First-principles data

| crystal | symmetry | system | method | remark | result | experiment |
|---|---|---|---|---|---|---|
| Al4PAs3 | P-43m, cubic | -2% uniaxial strain along [001] | r²SCAN | - | energy relative to the unstrained cell 2.306 meV/atom; uniaxial stress, positive in tension -1.596 GPa | - |
| tetragonal perovskite BTO | - | - | GGA-PBEsol | - | formation energy -3.2 eV/atom | formation enthalpy = -1659.8 kJ/mol (298 K) |
| PbCaNb2O6 | P4/mmm, tetragonal | - | r²SCAN | - | density of states within about 0.2 eV of the Fermi level 0.320 states/eV per atom | - |
| Hf5NbN6 | C2/m, monoclinic | - | GGA-PBE | - | volume 12 Å³/atom | - |
| InAl2P3 | P3m1, trigonal | +1% uniaxial strain along [1-100] | GGA-PBE | - | lattice constant a 4.022 Å; lattice constant c 9.790 Å; density 3.190 g/cm³; mean distance to the nearest neighbour 2.408 Å; shortest distance from Al to its first shell of neighbours 2.367 Å; longest distance from Al to its first shell of neighbours 2.437 Å | - |
| monoclinic titanium monoxide | - | +2% biaxial strain in the (001) plane, other dimensions held | GGA-PBEsol | doubtful | density of states within about 0.2 eV of the Fermi level 0.414 states/eV per atom | - |
| CuOsCa2O6 | Fm-3m, cubic | - | GGA-PBE | - | formation energy -1.6 eV/atom | - |
| InGaS2 | - | ultrathin sheet | GGA-PBE | - | electron effective mass 0.22 m_e | - |